## Ag3SnTe3(01-12) (R-3)
DFT (r2SCAN) results
surface energy: 0.27 J/m2